DFT results

MgV2B6 (R-3m), (10-11) surface
functional: DFT-r2SCAN
work function: 4.15 eV

TiV2 (P-3m1), (21-31) surface
functional: r2SCAN+rVV10
work function: 3.57 eV

Ni2Be3Si (R-3m), (11-20) surface, no spin
functional: DFT-r2SCAN
work function: 5.07 eV

La6TiRu2N9 (Immm), (001) surface
functional: DFT-r2SCAN
work function: 2.39 eV

Li4ZnGa2 (R-3m), (0001) surface
functional: DFT-r2SCAN
work function: 2.66 eV

BaGa2Si4 (Fddd), (011) surface
functional: DFT-r2SCAN
work function: 2.95 eV

orthorhombic Co2P, (102) surface
functional: DFT-r2SCAN
work function: 4.65 eV

Sc2Zr3Te6 (P-31m), (11-21) surface
functional: r2SCAN+rVV10
work function: 3.43 eV